Calculated properties

We ran ωB97X-D3(BJ) on gaseous PdH(acac)⁺ (doublet, rearranged, cation of: (acetylacetonato)hydridopalladium) and found that its Hirshfeld charge on Pd is 0.62 e and its Hirshfeld spin density on Pd is 0.88.

When gaseous Pd(O2CH) (name: (formato)palladium) is calculated with ωB97X-D3(BJ), the Hirshfeld charge on Pd is 0.51 e, the Hirshfeld charge on the formato ligand is -0.51 e, the Hirshfeld spin density on Pd is 0.82 and the Hirshfeld spin population on the formato ligand is 0.18.

When gaseous Pd(hfac)2 (name: bis(hexafluoroacetylacetonato)palladium) is calculated with ωB97X-D3(BJ), the Hirshfeld charge on Pd is 0.70 e and the Hirshfeld charge on each hexafluoroacetylacetonato ligand is -0.35 e.

We ran ωB97X-D3(BJ) on gaseous Pd(CO)2⁻ (doublet, anion of: dicarbonylpalladium) and found that its Hirshfeld charge on Pd is 0.03 e, its Hirshfeld charge per carbonyl ligand is -0.52 e, its Hirshfeld spin density on Pd is 0.10 and its Hirshfeld α − β electron population per carbonyl ligand is 0.45.

When gaseous Pd(allyl)(NH2)⁺ (doublet, cation of: (allyl)(amido)palladium) is calculated with ωB97X-D3(BJ), the Hirshfeld charge on Pd is 0.65 e, the total Hirshfeld charge of the allyl fragment is 0.19 e, the net Hirshfeld charge on the amido (NH2) group is 0.16 e, the Hirshfeld spin density on Pd is 0.17, the Hirshfeld spin population on the allyl ligand is -0.02 and the Hirshfeld spin population ρs(amido) is 0.84.

When gaseous PdBr2 (name: palladium dibromide) is calculated with ωB97X-D3(BJ), the Hirshfeld charge on Pd is 0.52 e and the per-atom Br Hirshfeld charge is -0.26 e.

When gaseous PdS⁺ (quartet, cation of: palladium monosulfide) is calculated with ωB97X-D3(BJ), the Hirshfeld charge on Pd is 0.76 e, the Hirshfeld charge on S is 0.24 e, the Hirshfeld spin density on Pd is 1.11 and the Hirshfeld spin density on S is 1.89.

When gaseous Pd(allyl)(OH)⁺ (doublet, cation of: (allyl)(hydroxo)palladium) is calculated with ωB97X-D3(BJ), the Hirshfeld charge on Pd is 0.82 e, the total Hirshfeld charge of the allyl fragment is 0.35 e, the Hirshfeld charge of the hydroxo ligand is -0.17 e, the Hirshfeld spin density on Pd is 0.65, the Hirshfeld spin population on the allyl ligand is 0.02 and the Hirshfeld spin density on the hydroxide ligand is 0.33.

We ran ωB97X-D3(BJ) on gaseous Pd(CO)4⁺ (doublet, cation of: tetracarbonylpalladium) and found that its Hirshfeld charge on Pd is 0.58 e, its Hirshfeld charge per carbonyl ligand is 0.10 e, its Hirshfeld spin density on Pd is 0.70 and its Hirshfeld α − β electron population per carbonyl ligand is 0.08.

When gaseous PdMe⁻ (singlet, anion of: methylpalladium) is calculated with ωB97X-D3(BJ), the Hirshfeld charge on Pd is -0.33 e and the net Hirshfeld charge on the Me ligand is -0.67 e.

We ran ωB97X-D3(BJ) on gaseous Pd(acac) (name: (acetylacetonato)palladium) and found that its Hirshfeld charge on Pd is 0.46 e, its net charge on the acac moiety from Hirshfeld population analysis is -0.46 e, its Hirshfeld spin density on Pd is 0.81 and its Hirshfeld spin population on the acetylacetonato ligand is 0.19.

When gaseous PdBr⁻ (singlet, anion of: palladium monobromide) is calculated with ωB97X-D3(BJ), the Hirshfeld charge on Pd is -0.24 e and the Hirshfeld charge on Br is -0.76 e.